Simulation summary

AlN (space group P6_3mc) (WZ, [2-1-10] compression, other σ_ij = 0) was studied in r2SCAN meta-GGA, where its Young's modulus (at small strain) equals 351 GPa. the gas-phase reaction BHCl2 → BHCl + Cl was studied in CCSD(T)//PBE0-D3(BJ) (remark: not checked against measurements), where its bond dissociation enthalpy at 298 K equals 502.8 kJ/mol. Within scalar-relativistic r2SCAN, an isolated neutral F–Au atom pair (most stable electronic state found, plus sign indicates excess positive charge on the Au side) is found to have a dipole moment (1.2 Å apart) of -1.14 D, a dipole moment (1.3 Å apart) of -0.20 D, a dipole moment (1.4 Å apart) of 0.64 D, a dipole moment (1.5 Å apart) of 1.40 D, a dipole moment (1.6 Å apart) of 2.06 D and a dipole moment (1.8 Å apart) of 3.17 D. Ta migration by the interstitial mechanism in zinc-blende SiGe (space group F-43m) (an ordered alloy, path: the lowest for long-range travel, charge 0) was studied in r2SCAN meta-GGA (remark: a change of spin could lower the barrier; a doubtful electronic state; it may have changed its form; not checked against measurements), where its migration barrier at -2% biaxial strain in the (001) plane in the most favourable orientation equals 2.313 eV. the solution-phase oxidation by HO2⁻ of the Si–Ge linkage in SiH2(OH)–Ge(GeH3)3 (a cluster mimicking SiGe, with water as solvent) (reactants plus 3 explicit H2O, etchant conc. 1 M, multistep oxidative route) was studied in PBE0-D3(BJ)/SMD//B3LYP-D4 (remark: this method missed its lab check; the change with temperature is unreliable; ωB97M-V's barriers for Ge and SiGe are far above those from measured etch rates), where its log10 of the Eyring rate per bond in s⁻¹ (80 °C, 1 mol/L of etchant) equals 7.6. A complex of an O interstitial and Zn on a lattice site (O_{i}–Zn_{Si}) in Si (lowest-energy configuration for each charge state) was studied in HSE06 hybrid DFT, where its relaxation volume (charge 0) equals 6.7 Å³, its slope of the formation energy with tensile biaxial strain in the (001) plane (charge 0, minimum over orientations) equals -121 meV/%, its slope of the formation energy with tensile biaxial strain in the (001) plane (charge 0, maximum over orientations) equals 89 meV/%, its slope of the formation energy with tensile strain under uniaxial stress along [110] (charge 0, minimum over orientations) equals -76 meV/% and its slope of the formation energy with tensile strain under uniaxial stress along [110] (charge 0, maximum over orientations) equals 159 meV/%. Within HSE06 hybrid DFT, interstitial H next to interstitial O in 4H-SiC (space group P63mc) (in its lowest form at each charge) (remark: it may have changed its form; not checked against measurements) is found to have a change in formation energy at -2% biaxial strain in the (001) plane (charge -1, Fermi level at the valence band top) of 671 meV. An O atom (bonded to 1 In and 2 Zn at 1.86 to 2.05 Å) in amorphous InGaZnO4 of low density (5.24 g/cm³) (defect-free, quenched sample 8) was studied in r2SCAN meta-GGA (remark: such values missed their lab check; a learned potential made the glass), where its quadrupole coupling C_Q of ¹⁷O equals 5.27 MHz and its field-gradient asymmetry η equals 0.44. The reaction Mo(CO)6 → MoC6O6(NH2)* (in which the surface's Si-N bond parts, with what it took from the surface in brackets) at a full inhibitor layer of pivalic acid (bound by tBuCOOH + NH2* → C5H9O2* + NH3; 3.4 per nm²), less one molecule per cell, on amorphous Si3N4 surface with 4.3 NH2 nm⁻² and 4.3 NH nm⁻² (10 Pa gas pressure, 1.16 nm² cell) was studied in transition-state theory on rev-vdW-DF2//r2SCAN+rVV10 (remark: not checked against measurements; its edge-sharing tetrahedra may be unusually reactive; one patch of a glass that a learned potential made; the slab has a lower form; with estimated vibrations), where its log10 of the rate constant of the reaction from the adsorbed state in s⁻¹ (250 °C) equals -11.2. Within LAK with a full core hole on r2SCAN geometries, an O atom (neighbours Zn at 1.93 Å (which has 4 O), Zn at 1.96 Å (4 O), Zn at 2.03 Å (5 O), In at 2.21 Å (5 O)) in a-In–Ga–Zn–O with cation ratio In:Ga:Zn = 1:3:6 (quenched, defect-free, sample ID 3, 1 eV broadening applied, energy calibrant: measured ZnO peak) (remark: not checked against measurements; a learned potential made the glass) is found to have a peak cross-section of the O K-edge absorption (1st of 3 peaks) of 0.96 Mb, a peak cross-section of the O K-edge absorption (2nd of 3 peaks) of 0.69 Mb and a peak cross-section of the O K-edge absorption (3rd of 3 peaks) of 0.58 Mb. Within r2SCAN meta-GGA, Cl diffusing interstitially in TiSi2 (space group Fddd) (at rest Cl takes a site of Si and pushes that atom out, with a the shortest axis and c the longest, at the highest saddle for diffusion within the (010) plane, Cl next to 6 Si and 2 Ti, host Si displaced off the lattice sites) is found to have a Bader charge of Cl of -1.05 e and a Bader volume of Cl of 15.9 Å³. Within ωB97M(2)//PBE0-D3(BJ), the gas-phase reaction AlH3(C2H4) → AlH3 + C2H4 (remark: this method missed its lab check) is found to have a bond dissociation enthalpy at 298 K of 42.0 kJ/mol. Within transition-state theory on rev-vdW-DF2//r2SCAN+rVV10, the reaction Mo(CO)6 → Mo(CO)5* + CO on α-cristobalite SiO2(101) slab terminated with chlorine at 4.9 atoms/nm² (10 Pa gas pressure, 1.63 nm² cell) (remark: this method missed its lab check on sticking probabilities) is found to have a log10 of the net rate per site in s⁻¹, ignoring competing reactions (150 °C) of -13.4, a log10 of the net rate per site in s⁻¹, ignoring competing reactions (250 °C) of -10.6, a log10 of the net rate per site in s⁻¹, ignoring competing reactions (350 °C) of -8.7 and a log10 of the net rate per site in s⁻¹, ignoring competing reactions (450 °C) of -7.3. R3m-phase InGaZnO4 doped on the Ga site at Si/(Si + Ga) = 25 at.% (3.1×10²¹ Si atoms/cm³) (crystal with separate Ga and Zn layers, neutral dopants in a periodic supercell, undoped r2SCAN lattice parameters, without SOC) was studied in LAK on r2SCAN geometries (remark: the same calculation in HSE06 missed its lab check; the Fermi level is uncertain), where its Fermi level above the valence band edge equals 3.851 eV and its rise of the absorption edge equals 1.878 eV. The etch step *TiF2 + HF(g) → *TiF2-F + H (on 1 O) (HF splitting its H-F bond; once the site has reacted with 2 HF) on clean anatase TiO2 (101) slab (1.16 nm² surface cell) was studied in ωB97M-V//r2SCAN+rVV10 (remark: not checked against measurements; a lower path may exist), where its activation barrier (from the adsorbed state) equals 0.56 eV, its transition-state energy (relative to the separated reactants) equals -0.11 eV and its reverse barrier equals 0.29 eV. Within PBEsol ΔSCF on r2SCAN+rVV10 geometries, a Hf atom (in C12H30HfN3; bonded to 3 N, and to 3 O of the surface) of the adsorbed product of the step O-H* + Hf(NEt2)4 → O-Hf(NEt2)3* + HNEt2 on hydroxylated (0001) surface of α-Al2O3 with a bridging OH density of 15.3 nm⁻² (surface coverage 0.73 nm⁻²) (remark: its lab check passed, but had no case like this; its calibration, in a metal, may not carry over; the product may have lower forms; less sure for a transition metal in a compound) is found to have a core-level Hf 4f7/2 binding energy (from the vacuum level of the adsorbate-free surface, calibrated to one measured line) of 19.15 eV.